compound & symmetry & functional & mean imaginary part of the interband dielectric function from 800 to 2500 nm \\
\hline
Ti9W4Co & P63/mmc & r2SCAN & 51 \\
rhombohedral InHf2N & R3m, #160 & r2SCAN & 23 \\
orthorhombic Pd2RuNb & Pmma, #51 & r2SCAN & 57 \\
monoclinic Pt6RhW2 & C2/m, #12 & r2SCAN & 69 \\
YPtAu2 & I4/mmm & r2SCAN & 16 \\
Sr2Ni3ZnAs4 & P-4m2 & r2SCAN & 28 \\
Li2Ti2Ir2GaSi & P-4m2 & r2SCAN & 1.8 \\
monoclinic IrRh2CoO8 & P2/m, #10 & r2SCAN+U & 17 \\
Zr3InN & Pmmm & r2SCAN & 30 \\
Y2IrAs & Amm2 & r2SCAN & 25 \\
tetragonal BiHfSc & I4/mmm, #139 & r2SCAN & 26 \\
orthorhombic CuTaGe & Pnma, #62 & r2SCAN & 40 \\
monoclinic PdIrZr2 & P21/m, #11 & r2SCAN & 38 \\
orthorhombic Pt8Y2As & Amm2, #38 & r2SCAN & 50 \\
monoclinic IrTi8Si2 & C2/m, #12 & r2SCAN & 45 \\
Rh2PtSn2 & Cmc21 & r2SCAN & 33 \\